Relaxed structures from a DFT study of Ti on Ga's site in InGaAs2 (P-4m2)

They can include metastable forms and reference structures, such as a clean host or a free molecule. Learned potentials proposed many of the starting structures, and made any amorphous part.

A periodic cell (As108Ga53In54Ti, net moment 1 μB), relaxed in HSE06:
216
Lattice="12.459 -12.459 0 12.459 12.459 0 0 0 17.7673" pbc="T T T"
In 8.3 -8.301 0
In 12.448 -8.301 0.005
In 4.165 0.002 0.006
In 8.311 0 0
In 20.76 0 0
In 24.906 0.002 0.006
In 4.164 4.158 0.005
In 8.312 4.158 0
As 12.384 -10.377 1.606
As 8.304 -6.225 1.594
As 12.457 -6.218 1.595
As 16.613 -6.218 1.595
As 4.154 -2.083 1.595
As 8.308 -2.075 1.594
As 12.459 -2.071 1.592
As 16.612 -2.071 1.592
As 20.763 -2.075 1.594
As 4.228 2.081 1.606
As 8.347 2.08 1.591
As 12.468 2.079 1.59
As 16.602 2.079 1.59
As 20.724 2.08 1.591
As 8.308 6.234 1.594
As 12.459 6.228 1.591
As 16.612 6.228 1.591
As 12.458 10.376 1.595
Ga 10.38 -6.23 2.961
Ga 14.535 -6.175 2.965
Ga 6.232 -2.081 2.961
Ga 10.384 -2.077 2.961
Ga 14.535 -2.057 2.957
Ga 18.686 -2.077 2.961
Ti 2.076 2.067 2.956
Ga 6.289 2.075 2.959
Ga 10.405 2.074 2.965
Ga 14.535 2.073 2.961
Ga 18.665 2.074 2.965
Ga 22.782 2.075 2.958
Ga 6.232 6.23 2.961
Ga 10.385 6.225 2.961
Ga 14.535 6.203 2.957
Ga 18.686 6.225 2.961
Ga 14.536 10.319 2.965
Ga 10.38 10.378 2.961
As 10.374 -8.306 4.329
As 14.535 -8.241 4.31
As 6.231 -4.157 4.329
As 10.381 -4.152 4.329
As 18.69 -4.152 4.329
As 14.535 -4.115 4.332
As 2.077 -0.078 4.316
As 6.238 -0.003 4.328
As 10.386 -0.002 4.332
As 14.535 0.007 4.332
As 18.685 -0.002 4.332
As 22.833 -0.003 4.328
As 14.535 4.141 4.332
As 6.238 4.154 4.329
As 10.386 4.152 4.332
As 18.685 4.152 4.332
As 10.381 8.302 4.329
As 14.535 8.261 4.332
In 8.303 -8.3 5.926
In 12.46 -8.292 5.915
In 16.611 -8.292 5.915
In 4.155 -4.156 5.922
In 8.306 -4.151 5.924
In 12.457 -4.146 5.922
In 16.614 -4.146 5.922
In 4.154 -0.008 5.916
In 8.309 -0.001 5.927
In 12.46 0.002 5.927
In 16.611 0.002 5.926
In 20.762 -0.001 5.926
In 8.309 4.159 5.927
In 12.459 4.156 5.926
In 16.611 4.156 5.926
In 8.306 8.308 5.924
In 12.457 8.303 5.922
In 12.458 12.451 5.916
As 12.465 -10.38 7.501
As 8.304 -6.225 7.521
As 12.457 -6.223 7.517
As 16.614 -6.223 7.517
As 4.156 -2.079 7.517
As 8.308 -2.076 7.521
As 12.459 -2.073 7.521
As 16.612 -2.073 7.521
As 20.763 -2.076 7.521
As 4.147 2.079 7.501
As 8.306 2.079 7.517
As 12.459 2.079 7.52
As 16.612 2.079 7.52
As 20.765 2.079 7.517
As 8.308 6.234 7.521
As 12.459 6.231 7.521
As 16.612 6.231 7.521
As 12.456 10.38 7.517
Ga 10.388 -10.384 8.875
Ga 6.229 -6.231 8.888
Ga 10.382 -6.23 8.885
Ga 14.535 -6.233 8.881
Ga 2.076 -2.077 8.881
Ga 6.231 -2.079 8.885
Ga 10.383 -2.079 8.888
Ga 14.535 -2.08 8.886
Ga 18.688 -2.079 8.888
Ga 2.076 2.074 8.876
Ga 6.224 2.075 8.875
Ga 10.381 2.074 8.885
Ga 14.535 2.074 8.885
Ga 18.69 2.074 8.885
Ga 6.23 6.229 8.885
Ga 10.383 6.228 8.888
Ga 14.535 6.228 8.887
Ga 10.381 10.38 8.885
As 10.386 -8.309 10.248
As 14.535 -8.31 10.248
As 2.076 0.001 10.248
As 6.226 0.001 10.248
As 22.845 0.001 10.248
As 6.225 4.15 10.248
As 6.227 -4.153 10.254
As 10.383 -4.156 10.254
As 14.535 -4.157 10.252
As 18.687 -4.155 10.254
As 10.381 -0.001 10.253
As 14.535 -0.002 10.252
As 18.69 -0.001 10.253
As 10.381 4.151 10.253
As 14.535 4.152 10.252
As 18.69 4.151 10.253
As 10.384 8.305 10.254
As 14.535 8.308 10.252
In 8.31 -8.306 11.842
In 12.461 -8.305 11.845
In 16.61 -8.305 11.845
In 8.305 -4.151 11.845
In 12.461 -4.154 11.847
In 16.61 -4.154 11.847
In 4.15 -4.147 11.848
In 0.002 0.004 11.845
In 4.151 0.004 11.845
In 8.302 0.004 11.842
In 12.459 0.002 11.845
In 16.612 0.002 11.845
In 20.769 0.004 11.842
In 8.302 4.153 11.842
In 12.459 4.155 11.845
In 16.612 4.156 11.845
In 8.306 8.308 11.845
In 12.461 8.312 11.848
As 12.461 -10.38 13.442
As 8.307 -6.229 13.436
As 12.461 -6.231 13.442
As 16.609 -6.231 13.442
As 4.151 -2.07 13.443
As 8.305 -2.073 13.436
As 12.459 -2.075 13.438
As 16.611 -2.075 13.438
As 20.766 -2.073 13.435
As 4.151 2.079 13.442
As 8.303 2.079 13.439
As 12.459 2.079 13.438
As 16.612 2.079 13.438
As 20.768 2.079 13.439
As 8.305 6.23 13.436
As 12.459 6.233 13.438
As 16.611 6.233 13.438
As 12.461 10.389 13.443
Ga 10.384 -10.385 14.809
Ga 10.381 -6.23 14.804
Ga 14.535 -6.237 14.815
Ga 2.076 -2.073 14.815
Ga 6.231 -2.08 14.804
Ga 10.382 -2.078 14.802
Ga 14.535 -2.08 14.805
Ga 18.689 -2.078 14.802
Ga 2.076 2.074 14.813
Ga 6.228 2.074 14.808
Ga 10.381 2.074 14.803
Ga 14.535 2.074 14.804
Ga 18.69 2.074 14.803
Ga 6.23 6.229 14.804
Ga 10.382 6.227 14.802
Ga 14.535 6.228 14.805
Ga 18.689 6.227 14.802
Ga 10.381 10.379 14.804
As 10.377 -8.304 16.173
As 14.536 -8.313 16.189
As 6.231 -4.156 16.17
As 10.381 -4.152 16.169
As 14.535 -4.154 16.174
As 18.69 -4.152 16.17
As 2.077 0.004 16.19
As 6.235 -0.005 16.173
As 10.383 -0.001 16.169
As 14.535 -0.002 16.171
As 18.688 -0.001 16.169
As 22.837 -0.005 16.173
As 6.235 4.155 16.173
As 10.383 4.152 16.169
As 14.535 4.152 16.171
As 18.687 4.152 16.169
As 10.381 8.303 16.17
As 14.535 8.305 16.174
In 4.156 -4.154 17.763
In 8.306 -4.15 17.765
In 20.765 -4.15 17.765
In 12.456 -4.148 17.764
In 16.615 -4.148 17.764
In 12.459 0.002 17.763
In 16.612 0.002 17.763
In 12.459 4.155 17.763
In 16.612 4.155 17.763
In 12.456 8.305 17.763

A periodic cell (As108Ga53In54Ti, charge +1), relaxed in HSE06:
216
Lattice="12.459 -12.459 0 12.459 12.459 0 0 0 17.7673" pbc="T T T"
In 8.3 -8.299 0.001
In 8.311 -0.002 0.001
In 20.76 -0.002 0.001
In 8.312 4.16 0
As 12.44 -10.378 1.623
As 8.303 -6.225 1.594
As 12.452 -6.22 1.594
As 16.619 -6.219 1.594
As 4.16 -2.083 1.593
As 8.309 -2.076 1.593
As 12.458 -2.072 1.593
As 16.613 -2.072 1.593
As 20.762 -2.076 1.593
As 4.171 2.081 1.625
As 8.323 2.079 1.59
As 12.461 2.079 1.592
As 16.609 2.079 1.592
As 20.748 2.079 1.59
As 8.309 6.234 1.594
As 12.458 6.229 1.592
As 16.612 6.229 1.593
As 12.452 10.376 1.593
Ga 14.535 -6.179 2.936
Ga 14.535 10.325 2.936
Ga 10.373 -6.222 2.961
Ga 6.238 -2.089 2.96
Ga 10.384 -2.077 2.961
Ga 14.535 -2.068 2.955
Ga 18.687 -2.077 2.961
Ti 2.076 2.067 2.955
Ga 6.284 2.075 2.988
Ga 10.394 2.074 2.967
Ga 14.535 2.074 2.962
Ga 18.677 2.074 2.967
Ga 22.788 2.075 2.987
Ga 6.239 6.237 2.961
Ga 10.385 6.225 2.961
Ga 14.535 6.215 2.955
Ga 18.686 6.225 2.961
Ga 10.374 10.37 2.96
As 10.375 -8.3 4.33
As 14.536 -8.301 4.289
As 6.231 -4.158 4.329
As 10.381 -4.151 4.33
As 18.69 -4.151 4.33
As 14.535 -4.138 4.333
As 2.077 -0.019 4.298
As 6.237 -0.009 4.329
As 10.384 -0.002 4.33
As 14.535 0.001 4.33
As 18.686 -0.002 4.33
As 22.834 -0.009 4.329
As 14.535 4.148 4.33
As 6.236 4.16 4.33
As 10.384 4.152 4.33
As 18.687 4.152 4.33
As 10.38 8.301 4.329
As 14.535 8.285 4.333
In 12.443 -8.307 5.929
In 4.157 -4.156 5.921
In 8.306 -4.151 5.925
In 12.455 -4.145 5.922
In 16.615 -4.145 5.922
In 4.173 0.006 5.931
In 8.315 0.001 5.931
In 12.461 0.003 5.926
In 16.61 0.003 5.926
In 20.756 0.001 5.93
In 24.899 0.007 5.931
In 4.17 4.152 5.93
In 8.315 4.157 5.931
In 12.46 4.155 5.925
In 16.61 4.155 5.925
In 20.756 4.157 5.931
In 8.306 8.308 5.925
In 12.454 8.303 5.921
As 12.463 -10.379 7.519
As 8.305 -6.225 7.519
As 12.464 -6.225 7.512
As 16.607 -6.225 7.512
As 4.149 -2.077 7.512
As 8.307 -2.076 7.519
As 12.459 -2.074 7.519
As 16.611 -2.074 7.519
As 20.764 -2.076 7.519
As 4.148 2.08 7.519
As 8.307 2.079 7.519
As 12.459 2.079 7.518
As 16.612 2.079 7.518
As 20.763 2.079 7.518
As 8.307 6.234 7.519
As 12.459 6.232 7.519
As 16.612 6.232 7.519
As 12.463 10.382 7.512
Ga 10.382 -6.234 8.882
Ga 14.535 -6.233 8.885
Ga 2.076 -2.077 8.885
Ga 6.231 -2.075 8.883
Ga 10.384 -2.079 8.887
Ga 14.535 -2.079 8.886
Ga 18.687 -2.079 8.887
Ga 22.84 -2.075 8.882
Ga 2.076 2.074 8.893
Ga 6.235 2.075 8.886
Ga 10.385 2.074 8.886
Ga 14.535 2.074 8.885
Ga 18.686 2.074 8.886
Ga 22.836 2.075 8.886
Ga 6.23 6.225 8.883
Ga 10.383 6.228 8.887
Ga 14.535 6.228 8.885
Ga 18.687 6.228 8.886
As 10.384 -8.308 10.25
As 14.535 -8.307 10.253
As 6.227 -4.152 10.251
As 10.383 -4.157 10.251
As 14.535 -4.157 10.251
As 18.687 -4.157 10.25
As 2.076 -0.002 10.253
As 6.228 0 10.25
As 10.382 -0.002 10.252
As 14.535 -0.002 10.251
As 18.689 -0.002 10.252
As 22.843 0 10.25
As 6.228 4.151 10.25
As 10.382 4.152 10.252
As 14.535 4.152 10.251
As 18.688 4.152 10.252
As 10.385 8.307 10.25
As 14.535 8.307 10.251
In 8.306 -8.305 11.844
In 12.458 -8.303 11.845
In 16.612 -8.303 11.845
In 4.152 -4.151 11.846
In 8.305 -4.151 11.844
In 12.459 -4.15 11.845
In 16.612 -4.15 11.845
In -0.001 0.001 11.845
In 4.154 0.001 11.845
In 8.306 0.002 11.845
In 12.46 0.003 11.845
In 16.611 0.003 11.845
In 20.765 0.003 11.845
In 8.306 4.154 11.844
In 12.46 4.154 11.845
In 16.611 4.154 11.845
In 8.306 8.307 11.844
In 12.46 8.308 11.846
As 12.459 -10.38 13.438
As 8.308 -6.23 13.44
As 12.46 -6.228 13.44
As 16.611 -6.228 13.44
As 4.152 -2.073 13.44
As 8.303 -2.074 13.439
As 12.458 -2.074 13.438
As 16.612 -2.074 13.438
As 20.767 -2.074 13.439
As 4.153 2.079 13.438
As 8.303 2.079 13.44
As 12.458 2.079 13.439
As 16.612 2.079 13.439
As 20.768 2.079 13.44
As 8.303 6.229 13.44
As 12.459 6.232 13.438
As 16.612 6.231 13.438
As 12.46 10.386 13.44
Ga 10.385 -10.385 14.804
Ga 10.386 -6.23 14.806
Ga 14.535 -6.227 14.804
Ga 18.685 -6.23 14.806
Ga 6.227 -2.081 14.806
Ga 10.382 -2.077 14.803
Ga 14.535 -2.077 14.803
Ga 18.689 -2.077 14.803
Ga 2.076 2.073 14.797
Ga 6.227 2.074 14.804
Ga 10.382 2.074 14.804
Ga 14.535 2.074 14.804
Ga 18.689 2.074 14.804
Ga 10.382 6.226 14.803
Ga 14.535 6.224 14.802
Ga 18.689 6.226 14.803
Ga 10.385 10.378 14.806
Ga 14.535 10.375 14.804
As 10.379 -8.311 16.178
As 14.535 -8.312 16.17
As 6.231 -4.156 16.171
As 10.38 -4.153 16.171
As 14.535 -4.153 16.172
As 18.69 -4.153 16.171
As 2.076 0.002 16.171
As 6.232 0.002 16.177
As 10.382 -0.001 16.172
As 14.535 -0.001 16.172
As 18.688 -0.001 16.172
As 22.838 0.002 16.177
As 6.233 4.148 16.178
As 10.383 4.151 16.171
As 14.535 4.151 16.172
As 18.688 4.151 16.172
As 10.381 8.303 16.171
As 14.535 8.302 16.171
In 12.462 -8.283 17.758
In 16.609 -8.283 17.758
In 8.306 -4.151 17.764
In 12.457 -4.141 17.76
In 16.613 -4.141 17.76
In 4.151 -0.016 17.759
In 12.459 0.003 17.764
In 16.611 0.003 17.764
In 12.46 4.154 17.764
In 16.611 4.154 17.764
In 8.306 8.308 17.764
In 12.457 8.299 17.759
In 16.613 8.298 17.759
In 12.46 12.443 17.758
